Within r2SCAN, tetragonal Au5 Rh1 Zn8 (I-4, #82) is found to have a real permittivity ε′ at 633 nm of -22 and an imaginary part of the dielectric function at 633 nm of 21.
orthorhombic Ba1 Ge1 In2 Zn1 (Imm2, #44) was studied in r2SCAN, where its real permittivity ε′ at 633 nm equals 3.5 and its imaginary part of the dielectric function at 633 nm equals 25.
Within r2SCAN, monoclinic Ca3 Sn2 Zn4 (C2/m, #12) is found to have a real permittivity ε′ at 633 nm of -5.6 and an imaginary part of the dielectric function at 633 nm of 26.
Within r2SCAN, tetragonal La2 Pd3 Rh1 Sn4 (P-4m2, #115) is found to have a real permittivity ε′ at 633 nm of -4.9 and an imaginary part of the dielectric function at 633 nm of 14.
Within r2SCAN, Mg5RhPt4 (P4/mmm) is found to have a real permittivity ε′ at 633 nm of -14 and an imaginary part of the dielectric function at 633 nm of 16.
Within r2SCAN, orthorhombic Cu1 Mg3 (Pnma, #62) is found to have a real permittivity ε′ at 633 nm of -26 and an imaginary part of the dielectric function at 633 nm of 13.
Within r2SCAN, tetragonal Nb1 Rh2 Sn1 (I4/mmm, #139) is found to have a real permittivity ε′ at 633 nm of 12 and an imaginary part of the dielectric function at 633 nm of 21.
orthorhombic Ag2 Ir1 Mg8 (Immm, #71) was studied in r2SCAN, where its real permittivity ε′ at 633 nm equals -5.9 and its imaginary part of the dielectric function at 633 nm equals 14.
Within r2SCAN, orthorhombic Pt1 Sn3 Sr2 (Fmmm, #69) is found to have a real permittivity ε′ at 633 nm of 1.4 and an imaginary part of the dielectric function at 633 nm of 20.
trigonal P2 Sn2 Sr1 (P-3m1, #164) was studied in r2SCAN+rVV10, where its real permittivity ε′ at 633 nm equals 16 and its imaginary part of the dielectric function at 633 nm equals 5.4.
Within r2SCAN, tetragonal Ce1 O1 P1 Ru1 (P4/nmm, #129) is found to have a real permittivity ε′ at 633 nm of 2.9 and an imaginary part of the dielectric function at 633 nm of 12.
Within r2SCAN, cubic As1 Co2 Mn1 (Fm-3m, #225) is found to have a real permittivity ε′ at 633 nm of 18 and an imaginary part of the dielectric function at 633 nm of 9.1.
Within r2SCAN, HoNi4As2 (P42/mnm) is found to have a real permittivity ε′ at 633 nm of -2.3 and an imaginary part of the dielectric function at 633 nm of 15.
Within r2SCAN, tetragonal Ba1 Ca4 Si3 (P4/mmm, #123) is found to have a real permittivity ε′ at 633 nm of 11 and an imaginary part of the dielectric function at 633 nm of 7.9.
hexagonal Laves phase FeBe2 was studied in r2SCAN, where its real permittivity ε′ at 633 nm equals -2.2 and its imaginary part of the dielectric function at 633 nm equals 23.
Within r2SCAN, orthorhombic Co1 Ge7 Y3 (Amm2, #38) is found to have a real permittivity ε′ at 633 nm of -1.6 and an imaginary part of the dielectric function at 633 nm of 26.
Within r2SCAN, tetragonal Ba2 Cu1 Ir3 Sn4 (P-4m2, #115) is found to have a real permittivity ε′ at 633 nm of -3.8 and an imaginary part of the dielectric function at 633 nm of 15.
orthorhombic Cu5 Ir1 Zn6 (Cmmm, #65) was studied in r2SCAN, where its real permittivity ε′ at 633 nm equals -13 and its imaginary part of the dielectric function at 633 nm equals 11.
Within r2SCAN, orthorhombic Au1 Pt1 Rh1 Y1 (Pmmm, #47) is found to have a real permittivity ε′ at 633 nm of 14 and an imaginary part of the dielectric function at 633 nm of 26.
Within r2SCAN, tetragonal Cu2 La2 Sr1 (P4/mbm, #127) is found to have a real permittivity ε′ at 633 nm of -5.9 and an imaginary part of the dielectric function at 633 nm of 13.
Within r2SCAN, tetragonal Au3 Ba1 Ga1 (P4/nmm, #129) is found to have a real permittivity ε′ at 633 nm of -0.40 and an imaginary part of the dielectric function at 633 nm of 11.
Within r2SCAN, Hf4TiIn3 (P4/mmm) is found to have a real permittivity ε′ at 633 nm of 2.8 and an imaginary part of the dielectric function at 633 nm of 17.
hexagonal Hf1 In2 Pt4 Sc1 (P-6m2, #187) was studied in r2SCAN, where its real permittivity ε′ at 633 nm equals 1.7 and its imaginary part of the dielectric function at 633 nm equals 11.
Ca3Mg2Rh (C2/c) was studied in r2SCAN, where its real permittivity ε′ at 633 nm equals -6.6 and its imaginary part of the dielectric function at 633 nm equals 11.
monoclinic La3 O1 Sn1 (C2/m, #12) was studied in r2SCAN+rVV10, where its real permittivity ε′ at 633 nm equals 0.91 and its imaginary part of the dielectric function at 633 nm equals 13.
Within r2SCAN, CrB-type ThPt is found to have a real permittivity ε′ at 633 nm of -4.4 and an imaginary part of the dielectric function at 633 nm of 15.
Within r2SCAN, MoRu (Cmmm) is found to have a real permittivity ε′ at 633 nm of 5.3 and an imaginary part of the dielectric function at 633 nm of 47.
Within r2SCAN, orthorhombic As1 Cu1 La1 P1 (Imm2, #44) is found to have a real permittivity ε′ at 633 nm of 12 and an imaginary part of the dielectric function at 633 nm of 13.
Within r2SCAN, orthorhombic Ag1 In3 La2 Pd2 Y1 (Amm2, #38) is found to have a real permittivity ε′ at 633 nm of -0.41 and an imaginary part of the dielectric function at 633 nm of 20.
Within r2SCAN, tetragonal Pd15 Sb4 Y1 (P4/mmm, #123) is found to have a real permittivity ε′ at 633 nm of -4.9 and an imaginary part of the dielectric function at 633 nm of 31.
monoclinic Cu11 Zn1 (P2/m, #10) was studied in r2SCAN, where its real permittivity ε′ at 633 nm equals -11 and its imaginary part of the dielectric function at 633 nm equals 6.7.
Within r2SCAN, tetragonal Dy1 Pt2 Si2 (P4/nmm, #129) is found to have a real permittivity ε′ at 633 nm of -2.4 and an imaginary part of the dielectric function at 633 nm of 11.